DFT results

Within B2GP-PLYP-D3(BJ)//ωB97X-D3(BJ), the gas-phase ion-pair formation e⁻ + Mn(MeCp)(CO)2 → Mn(MeCp)(CO)⁻ + CO⁺ + e⁻ (remark: not checked against measurements; a ground state's spin is unsure; spin-contaminated) is found to have a thermochemical threshold at 0 K of 15.30 eV.
the gas-phase dissociative electron attachment e⁻ + InMe(SiMe3) → InMe + SiMe3⁻ was studied in PBE0-D3(BJ)//ωB97X-D3(BJ) (remark: not checked against measurements), where its thermochemical threshold at 0 K equals 0.40 eV.
the gas-phase dissociative ionization e⁻ + Rh(C2H4)2 → Rh(C2H4)⁺ + C2H4 + 2 e⁻ was studied in PBE0-D3(BJ)//ωB97X-D3(BJ) (remark: not checked against measurements), where its thermochemical threshold at 0 K equals 8.61 eV.
the gas-phase dissociative electron attachment e⁻ + AlMe2(OH2) → AlMe(OH2) + CH3⁻ was studied in ωB97M-V//ωB97X-D3(BJ) (remark: not checked against measurements), where its thermochemical threshold at 0 K equals 1.93 eV.
Within ωB97M-V//ωB97X-D3(BJ), the gas-phase dissociative electron attachment e⁻ + SnO → Sn + O⁻ (remark: not checked against measurements; an atom's spin-orbit lowering may be too small) is found to have a thermochemical threshold at 0 K of 3.77 eV.
Within r²SCAN-D4//ωB97X-D3(BJ), the gas-phase ion-pair formation e⁻ + TeCl(OiPr) → TeCl⁻ + OiPr⁺ (rearranged) + e⁻ (remark: not checked against measurements) is found to have a thermochemical threshold at 0 K of 5.61 eV.
the process HOBr(g) + e⁻ → BrO(g) + H⁺(g) + 2e⁻ was studied in r²SCAN-D4//ωB97X-D3(BJ) (remark: not checked against measurements), where its thermochemical threshold at 0 K equals 17.48 eV.
the polar dissociation of an isolated SiCl(NH₂)₂ molecule to Si(NH₂)₂⁺ and Cl⁻ by electron impact was studied in CCSD(T)//ωB97X-D3(BJ) (remark: not checked against measurements), where its thermochemical threshold at 0 K equals 7.44 eV.
the gas-phase dissociative ionization e⁻ + Sn(OtBu)3 → Sn(OtBu)2 + OtBu⁺ (rearranged) + 2 e⁻ was studied in B2GP-PLYP-D3(BJ)//ωB97X-D3(BJ) (remark: not checked against measurements), where its thermochemical threshold at 0 K equals 7.28 eV.
Within B2GP-PLYP-D3(BJ)//ωB97X-D3(BJ), the gas-phase dissociative electron attachment e⁻ + SiMeCl → SiCl + CH3⁻ (remark: not checked against measurements) is found to have a thermochemical threshold at 0 K of 3.09 eV.
Within ωB97M-V//ωB97X-D3(BJ), the reaction SiCl₂BrI(g) + e⁻ → SiCl₂I(g) + Br⁻(g) (remark: not checked against measurements) is found to have a thermochemical threshold at 0 K of 0.55 eV.
Within r²SCAN-D4//ωB97X-D3(BJ), the reaction WF₅(NH₂)(g) + e⁻ → WF₄(NH₂)(g) + F⁻(g) (remark: not checked against measurements) is found to have a thermochemical threshold at 0 K of 1.45 eV.
dissociative ionization of gaseous RuH(CO)₂ to RuH(CO)⁺ + CO + 2e⁻ by electron impact was studied in PBE0-D3(BJ)//ωB97X-D3(BJ) (remark: not checked against measurements), where its thermochemical threshold at 0 K equals 9.80 eV.
Within B2GP-PLYP-D3(BJ)//ωB97X-D3(BJ), the gas-phase dissociative ionization e⁻ + NiCl2(py) → NiCl(py)⁺ + Cl + 2 e⁻ (py: pyridine) (remark: not checked against measurements) is found to have a thermochemical threshold at 0 K of 10.64 eV.
the gas-phase ion-pair process e⁻ + Ta(NH₂)₄ → Ta(NH₂)₃⁺ + NH₂⁻ + e⁻ was studied in PBE0-D3(BJ)//ωB97X-D3(BJ) (remark: not checked against measurements), where its thermochemical threshold at 0 K equals 8.89 eV.
Within ωB97M-V//ωB97X-D3(BJ), the polar dissociation of an isolated BCl(OH₂) molecule to B(OH₂)⁺ and Cl⁻ by electron impact (remark: not checked against measurements) is found to have a thermochemical threshold at 0 K of 7.73 eV.
Within ωB97M-V//ωB97X-D3(BJ), the polar dissociation of an isolated SO₂F₂ molecule to SO₂F⁺ and F⁻ by electron impact (remark: not checked against measurements) is found to have a thermochemical threshold at 0 K of 11.81 eV.
the gas-phase ion-pair formation e⁻ + InMe(NEt2) → InMe⁻ + NEt2⁺ (rearranged) + e⁻ was studied in PBE0-D3(BJ)//ωB97X-D3(BJ) (remark: not checked against measurements), where its thermochemical threshold at 0 K equals 5.95 eV.
the gas-phase dissociative ionization e⁻ + MgCl(NEt2) → MgCl⁺ + NEt2 + 2 e⁻ was studied in ωB97M-V//ωB97X-D3(BJ) (remark: not checked against measurements), where its thermochemical threshold at 0 K equals 10.68 eV.
Within r²SCAN-D4//ωB97X-D3(BJ), the polar dissociation of an isolated RuI₄ molecule to RuI₃⁺ and I⁻ by electron impact (remark: not checked against measurements; a ground state's spin is unsure) is found to have a thermochemical threshold at 0 K of 7.03 eV.
Within ωB97M-V//ωB97X-D3(BJ), the gas-phase dissociative electron attachment e⁻ + Hdmamp → dmamp + H⁻ (parent molecule: 1-dimethylamino-2-methyl-2-propanol, dmamp: 1-dimethylamino-2-methyl-2-propoxyl radical) (remark: not checked against measurements) is found to have a thermochemical threshold at 0 K of 3.70 eV.
Within PBE0-D3(BJ)//ωB97X-D3(BJ), the production of SiH₃⁻ plus MgCl by dissociative attachment of a free electron to vapor-phase Mg(SiH₃)Cl (remark: not checked against measurements) is found to have a thermochemical threshold at 0 K of 1.13 eV.
Within B2GP-PLYP-D3(BJ)//ωB97X-D3(BJ), the gas-phase ion-pair formation e⁻ + AuMe(CO) → AuMe⁻ + CO⁺ + e⁻ (remark: not checked against measurements) is found to have a thermochemical threshold at 0 K of 14.97 eV.
the gas-phase DEA channel GaCl₂(NH₃) + e⁻ → GaCl(NH₃)⁻ (as loosely bound fragments) + Cl was studied in r²SCAN-D4//ωB97X-D3(BJ) (remark: not checked against measurements), where its thermochemical threshold at 0 K equals 2.66 eV.